Calculated properties

According to transition-state theory on r2SCAN-D4//PBE0-D3(BJ), the gas-phase reaction B(NEt2)3 + NH3 → B(NH2)(NEt2)2 + HNEt2 (remark: not checked against measurements; the barrier from the reactants' complex may be much higher) has a log10 k_eff (s⁻¹) per molecule at 100 Pa co-reactant pressure and 200 °C of -10.6, a log10 k_eff (s⁻¹) per molecule at 100 Pa co-reactant pressure and 300 °C of -8.3 and a log10 k_eff (s⁻¹) per molecule at 100 Pa co-reactant pressure and 400 °C of -6.6.

At the rev-vdW-DF2 level, Al(N(CH3)3) adsorbed on Al-terminated RuAl(100) shows a shortest Al_ads–Al_surf distance of 2.70 Å, a d_Al–N of the adsorbed species of 2.23 Å and a d_C–N of the adsorbed species of 1.47 Å.

According to r2SCAN-D4//rev-vdW-DF2, solid Hf(C5H5)2(Me)Cl (molecular crystal, SG P21/c, 4 f.u./primitive cell, hypothetical packing from the Zr analog, disordered structure modeled as ordered) (remark: the same calculation in rev-vdW-DF2 missed its lab check on differences between like compounds) has an E_sub (no ZPE or thermal corrections) of 89.2 kJ mol⁻¹, a subl. enthalpy (298 K, ΔE_static − 2RT approximation) of 84.2 kJ mol⁻¹ and a dispersion component (D4) of the static energy of sublimation of 50.4 kJ mol⁻¹.

At the ωB97M-V//ωB97X-D3(BJ) level, gaseous SiCl2(OSiMe3) (name: dichloro(trimethylsiloxo)silicon) shows a ΔE_relax (cation, neutral geometry → cation geometry) of -1.67 eV and an anion relaxation energy (E_relaxed − E_neutral geometry) of -1.15 eV.

According to r2SCAN+rVV10, CF3 adsorbed on bare Ir(111) (coverage 0.98 per nm², intact) has a net QTAIM charge of the adsorbate of -0.34 e, a work function change upon adsorption of 0.36 eV and an unsigned net spin moment of the adsorbate by Hirshfeld population analysis of 0.00 μ_B.

At the r²SCAN level, wurtzite AlN with Zr on 18.8% of the cation sites and compensating vacancies on 6.25% of the cation sites (stress-free, one quasi-random Al36Zr9N48 cell) shows a piezoelectrically stiffened longitudinal sound velocity along the c axis of 8.60 km s⁻¹.

At the r2SCAN+rVV10 level, the reaction MoO2Cl2 → MoO2Cl* + Cl* on hydroxylated w-ZnO(0001) with 5.6 bridging OH nm⁻² (simulation cell cross-section 1.08 nm²) (remark: other bonds change too; the polar slab has an unscreened field) shows a Bader charge of the reacting Zn atom at the transition state of 1.31 e, a Bader charge of the reacting O atom at the transition state of -1.02 e, a Bader charge of the reacting Mo atom at the transition state of 2.58 e and a Bader charge of the reacting Cl atom at the transition state of -0.69 e.

According to r²SCAN, an In atom (bonded to 5 O; 3.21 Å from the defect) at interstitial H (charge -1; as a hydroxyl; nearest metals Zn at 2.5 Å, Zn at 2.5 Å, Zn at 2.6 Å, In at 2.7 Å and In at 2.7 Å) in amorphous phase of In-Ga-Zn-O with 2:1:3 cation stoichiometry (remark: not checked against measurements; a learned potential made the glass; metals trap two of the electrons, and in HSE06 such forms are almost never as stable as charge +1; includes a lasting rearrangement of the glass; without the cell's charged background, about 0.2 eV higher per unit of positive charge; with the core hole its sign may differ) has an initial-state In 1s core-level binding energy shift relative to the In average in the defect-free film of 0.47 eV and an initial-state In 1s core-level binding energy shift relative to the same atom in the defect-free structure of 0.17 eV.

According to ωB97M-V/C-PCM//B3LYP-D4, the hydrolytic scission of the Si–N linkage of Si(NH₂)₂(OH)-NHSiH₃, a molecular model of silicon nitride, facilitated by F⁻ in aqueous medium (3 added explicit waters, c(etchant) = 1 mol/L, along the associative path) (remark: this method missed its lab check; ωB97M-V's Si-N barriers are far below those from measured etch rates) has a Gibbs energy of activation at 25 °C taken as the largest increase from the reactants or any preceding minimum of 80.3 kJ mol⁻¹ and a log10(k_Eyring/s⁻¹) per bond at 25 °C with 1 mol/L etchant of -1.3.

According to r2SCAN-D4//ωB97X-D3(BJ), the gas-phase dissociative ionization e⁻ + AlMe2(hfac) → AlMe2⁺ + hfac + 2 e⁻ (hfac: hexafluoroacetylacetonato) (remark: not checked against measurements) has a thermodynamic threshold energy at 0 K of 12.14 eV.

According to HSE06, Sn on Mo's site in free-standing monolayer 2H-MoSe2 (remark: such sites, shapes and spins missed their lab check) has a nearest-neighbour Sn–Se distance in charge state +1 of 2.66 Å, a Bader charge on Sn (q = +1) of 1.34 e, a nearest-neighbour Sn–Se distance in charge state 0 of 2.64 Å, a Bader charge on Sn (q = 0) of 1.36 e, a μ_spin, net, at charge -1 of 1 μ_B and a nearest-neighbour Sn–Se distance in charge state -1 of 2.62 Å.

According to PBE0-D3(BJ), the gas-phase reaction SeH(OtBu) → Se + tBuOH (remark: not checked against measurements) has a reaction enthalpy ΔHr at T = 298 K of 96.3 kJ mol⁻¹ and a ΔS_rxn at 298 K and 1 bar of 124 J/(mol K).

At the LAK on r2SCAN geometries level, a Zn atom (bonded to 4 O; 3.86 Å from the defect) at an O vacancy (charge +2; the missing O was bonded to 3 In and 1 Ga; nearest metals In at 2.4 Å, In at 2.6 Å, Ga at 2.7 Å, In at 3.0 Å and Zn at 3.6 Å) in reduced-density amorphous InGaZnO₄ (ρ = 4.75 g cm⁻³) (remark: such values missed their lab check; a learned potential made the glass; the structure isn't a minimum in HSE06; includes a lasting rearrangement of the glass) shows a nuclear quadrupole coupling constant C_Q of ⁶⁷Zn of -22.8 MHz.

At the r²SCAN level, an O atom (bonded to 3 Ga; 2.85 Å from the defect) at an O vacancy (charge +2; the missing O was bonded to 3 Ga; nearest metals Ga at 2.0 Å, Ga at 2.1 Å, Ga at 2.5 Å, In at 3.0 Å and Ga at 3.3 Å) in amorphous In-Ga mixed oxide with a molar In-to-Ga ratio of 1:5 (remark: not checked against measurements; a learned potential made the glass; without the cell's charged background, about 0.2 eV higher per unit of positive charge; with the core hole its sign may differ) shows an initial-state O 1s core-level binding energy shift relative to the O average in the defect-free film of 0.67 eV and an initial-state O 1s core-level binding energy shift relative to the same atom in the defect-free structure of 0.16 eV.

At the HSE06 ΔSCF on r2SCAN+rVV10 geometries level, a C atom (bonded to 3 H and C; 0.6 Å above the adsorbate-free surface's top heavy atom) of intact adsorbed acetylacetone (enol) on am-Al₂O₃ with a surface OH concentration of 7.2 per nm² (surface coverage 0.90 nm⁻²) (remark: not checked against measurements; one small patch, and a learned potential made the glass; the surface is metastable, as it has a lower form) shows a C 1s core-level shift with respect to C bound to 3 H and one C in gas-phase acetylacetone, 1.49 Å from its non-hydrogen neighbour of -0.78 eV.

According to r2SCAN+rVV10, the band of the less bonded N-H stretch of hydrogen-bonded NH2 bonded to Mo and Si (one mode per cell) at the reacting site after the step Mo(CO)6 → Mo(CO)5* + CO on β-Si₃N₄(0001) surface terminated with 6.0 NH₂ and 6.0 NH per nm² (supercell cross-section 1.5 nm²) (remark: the product may have lower forms) has an average length of the bonds undergoing the stretching vibration of 1.021 Å, a bond-projected interatomic force constant in Cartesian coordinates of 38.5 eV/Å² and a H···N H-bond distance of 2.43 Å.

At the r2SCAN on r2SCAN+rVV10 geometries level, one He atom in P-doped amorphous SiO2 (PSG) with eight Si atoms for every P atom (simulation cell Si₃₂P₄O₇₄) (min.-energy site, 1 cell, d(center–nearest atom) = 2.95 Å in pristine glass, min. contact d(He···O) = 2.96 Å) (remark: not checked against measurements; the glass is a bond-switching model) shows an energy of solution from the gas phase (negative if energetically favourable) of 0.00 eV.

According to harmonic transition-state theory on optB88-vdW//rev-vdW-DF2, the surface step SiH₄* + F* ⟶ SiH₃* + HF* on RuSi(110) with the CsCl structure and mixed Ru/Si termination (remark: the same calculation in rev-vdW-DF2 missed its lab check on barriers) has a lg(kf/s⁻¹) at 200 °C, site-normalised, unit coverages of -1.0, a lg(kf/s⁻¹) at 300 °C, site-normalised, unit coverages of 1.5, a lg(kf/s⁻¹) at 400 °C, site-normalised, unit coverages of 3.3 and a log10 of the reverse rate constant in s⁻¹ at 300 °C, per site at unit coverages of 8.3.

At the HSE06 on r2SCAN geometries level, InGaZnO4 (R3m) with Ta on 25% of the In sites (3.1×10²¹ cm⁻³) (crystal with Ga and Zn in separate layers, periodic array of neutral dopants, at the undoped r2SCAN lattice, no spin-orbit coupling) (remark: not checked against measurements) shows a mean energy of the second-lowest majority-spin Ta d level in the conduction band (above the valence band edge) of 5.36 eV, a bottom of the second-lowest majority-spin Ta d level in the conduction band (above the valence band edge) of 5.01 eV, a top of the second-lowest majority-spin Ta d level in the conduction band (above the valence band edge) of 5.59 eV, a filling of the second-lowest majority-spin Ta d level in the conduction band of 0.0 % and a share on Ta of the second-lowest majority-spin Ta d level in the conduction band of 65 %.

At the scalar-relativistic ωB97M-V level, an isolated neutral Sb–Pb atom pair (spin-polarized (unrestricted), lowest state found) (remark: unlike r2SCAN's) shows a number of spin-up minus spin-down electrons with the atoms 0.5 Å apart of 1.

At the r²SCAN level, N on O's site in amorphous Ga-Zn oxide (Ga:Zn = 1:2) (at an O site originally bonded to Ga at 1.86 Å, Ga at 1.87 Å, Zn at 2.00 Å) (remark: a learned potential made the glass; not checked against measurements, and a related check on crystals missed; one site in one model) shows an energy of reaction of ½N₂ with the oxygen vacancy of charge 0 to give a filled site of charge -1 (Fermi level at the bottom of the conduction band, negative if energetically favourable) of -0.41 eV and an energy of reaction of ½N₂ with the oxygen vacancy of charge +2 to give a filled site of charge -1 (Fermi level at the bottom of the conduction band, negative if energetically favourable) of -0.63 eV.

At the r²SCAN level, a substitutional tantalum impurity at the niobium site in ferroelectric LiNbO₃ shows a nearest-neighbour Ta–O distance, charge state +4 of 1.83 Å and a displacement of Ta from the lattice site in charge state +4 of 0.22 Å.

According to PBEsol ΔSCF on HSE06 geometries, an N atom (bonded to 4 Ga at 1.91 to 2.08 Å; 2.3 Å from the defect's centre; 3.3 Å into the GaN from the interface at the N face (000-1) of GaN) at interstitial H (charge -1; 2.0 Å into the GaN from the interface at the N face (000-1) of GaN) in a stack of SiO2 on the polar faces of GaN (remark: atoms' shifts narrowly missed their lab check; one small model of the interface) has a N 1s core-level shift relative to the same atom in the defect-free structure of -0.74 eV, an initial-state contribution to the N 1s core-level shift relative to the same atom without the defect of -0.71 eV and a final-state (screening) contribution to the N 1s binding energy shift relative to the same atom in the defect-free structure of -0.03 eV.

At the HSE06 on r2SCAN geometries level, 4H-SiC (P63mc) with In on 2.78% of the C sites (1.3×10²¹ cm⁻³) (periodic array of neutral dopants, site beside 4 Si (hexagonal), at the undoped r2SCAN lattice, site symmetry 3m, no spin-orbit coupling) (remark: not checked against measurements; another form is close in energy, and other methods may prefer it) shows a calculated mean energy of the lowest majority-spin In p level in the gap (above the valence band edge) of 0.890 eV, a calculated bottom of the lowest majority-spin In p level in the gap (above the valence band edge) of 0.890 eV, a calculated top of the lowest majority-spin In p level in the gap (above the valence band edge) of 0.890 eV, a filling of the lowest majority-spin In p level in the gap of 100 % and a share on In of the lowest majority-spin In p level in the gap of 34 %.

At the r2SCAN on r2SCAN+rVV10 geometries level, the reaction Si-O + NH3 → Si-NH2 + H-O of one molecule with one Si-O bond in amorphous porous organosilicate (SiCOH) with a 2:3 molar ratio of methyl groups to silicon (Si₂₇C₁₈O₄₅H₅₄ structural model) (one bond chosen as representative, 1.62 Å long, coordination 3 O + 1 C at the attacked Si and 2 Si at the leaving O, angle at that O 141°) (remark: barely checked against measurements; the glass is a bond-switching model; probably about 0.2 eV too low, to judge by coupled cluster on molecules) shows a reaction barrier measured from the free molecule and the empty glass of 1.75 eV and an Ea (from the molecule's lowest state next to the bond) of 1.93 eV.

According to r2SCAN+rVV10//rev-vdW-DF2, the reaction CH3CH2CH* → CH3CH2C* + H* on Mo(110) (remark: the same calculation in rev-vdW-DF2 missed its lab check) has a barrier height from the adsorbed reactant to the transition state of 0.16 eV.

At the r2SCAN+rVV10 on rescaled rev-vdW-DF2 geometries level, Ru in place of one Al atom in the top plane of the Al/Ni-terminated NiAl(110) surface (remark: the same calculation in rev-vdW-DF2 missed its lab check on pure metals) shows a ΔE_sub (Ru from Ru(s), Al to Al(s)) of 2.50 eV and a ΔE_seg (this site minus the equivalent site at 4.2 Å depth) of 0.23 eV.

According to rev-vdW-DF2, splitting of chemisorbed CH₂C(CH₂)NH into adsorbed CH₂C(CH₂)N and a hydrogen adatom on Si-terminated CoSi₂(111) (remark: not checked against measurements) has an energy of reaction with all species adsorbed separately of 0.06 eV.

At the HSE06 on r2SCAN geometries level, an O vacancy (charge +1; the missing O was bonded to 3 In; nearest metals In at 1.9 Å, In at 2.1 Å, In at 2.7 Å, Zn at 3.2 Å and In at 3.6 Å) in amorphous In-Ga-Zn oxide (In:Ga:Zn = 3:1:1) (remark: not checked against measurements; a learned potential made the glass; this form is never the stable one in HSE06) shows a standard deviation σ of the entire In, Ga and H hyperfine pattern in ESR of 286.3 mT, an rms width of the whole ESR spectrum from In, Ga and H hyperfine coupling with the dominant nucleus omitted of 168.9 mT and a participation ratio (PR) of the spin density as a fraction of a roughly 170-atom cell of 0.047.

At the HSE06 on r2SCAN geometries level, an O atom (neighbours In at 2.10 Å (which has 4 O), In at 2.14 Å (6 O), In at 2.17 Å (5 O), In at 2.52 Å (6 O); 2.51 Å from the defect) at an O vacancy holding one H (charge 0; as H on metal; the missing O was bonded to 3 In; nearest metals In at 1.6 Å, In at 2.1 Å, In at 2.4 Å, In at 3.1 Å and In at 3.8 Å) in am-In₂O₃ (remark: not checked against measurements; a learned potential made the glass; this form is never the stable one in HSE06) shows a Fermi contact coupling A_iso of ¹⁷O of -67.1 MHz, a smallest-magnitude ¹⁷O A-tensor principal component of -56.1 MHz, a principal ¹⁷O hyperfine coupling constant of intermediate magnitude of -56.1 MHz and a principal value of A(¹⁷O) with the largest magnitude of -89.0 MHz.

At the DD-PBE0 level, the O-site N dopant in amorphous InGaZnO (In/Ga/Zn = 1/1/2) (oxygen site, nearest neighbors in the defect-free cell: Ga 1.90 Å, Zn 2.08 Å, In 2.09 Å, Zn 2.25 Å) (remark: a learned potential made the glass; not checked against measurements, and a related check on crystals missed; a single hole may be bound too weakly; one site in one model) shows an effective correlation energy U_eff of -0.13 eV.

At the transition-state theory on r2SCAN+rVV10 level, the reaction [C2H3O2]* + MoOF4 → F* + [C2H3O2]MoOF3 at a full inhibitor layer of acetic acid (bound by AcOH + OH* → C2H3O2* + H2O; 3.4 per nm²) on amorphous SiO₂ film surface with an areal OH density of 4.1/nm² (supercell area 1.45 nm², p_gas = 10 Pa) (remark: not checked against measurements; from a constrained structure, not a true saddle; one patch of a glass that a learned potential made; the slab has a lower form; with estimated vibrations) shows a kB T² d ln k/dT for the reaction from the adsorbed state at 400 °C of 0.67 eV, a log10 A (s⁻¹), reaction from the adsorbed state, 400 °C of 13.2, a common logarithm of the forward reaction rate coefficient (per second, from the adsorbed state) at 400 °C of 8.3, a log10 of the reverse rate constant in s⁻¹ at 400 °C of 7.3 and a decadic logarithm of the reaction probability per incident molecule at 400 °C of -1.3.